Computed values

InAg₂BSe₄ (I4̄) / r2SCAN meta-GGA / ρ_calc: 5.81 g/cm³ / formation energy ΔEcp relative to the most competing phases: 32 meV per atom / atomisation energy per atom: 3.38 eV per atom
ThZn₃Ag₂Te₂O₁₂ (I4₁/acd) / r2SCAN meta-GGA / E_f: -1.6 eV per atom
InZn₂AgTe₄ (I4̄) / r2SCAN+rVV10 / mean atomic volume: 31 Å^3/atom
wurtzite GaSb (P63mc) / HSE06 hybrid DFT / E_f: -0.2 eV per atom; vs measured: GaSb (F-43m): formation enthalpy = -41.8 kJ/mol (298 K)
PbCu3Ti2O7 (P63/mcm) / Meep, on r2SCAN / contrast for dense lines and spaces on the mask: 99.7 % / best focus (BF) difference between two pitches on the photomask: 7.5 nm
Fe₂Be₂GeSiO₈ (R3) / r2SCAN+U (remark: the magnetic order is undecided) / maximum local moment m_max: 3.34 μB / volume magnetization μ0M: 0.00 T / magnetic energy difference ΔE = E_other − EFM (lowest-energy other order): -3 meV per magnetic atom
GaGeSe (P6₃mc) / r2SCAN+D4 / net magnetization: 0.0 Bohr magnetons per atom
AlGa₃O₆ (R3̄), carriers: electrons / HSE06 with spin-orbit coupling where it matters, at 300 K / electron density-of-states effective mass (HSE06): 0.30 m_e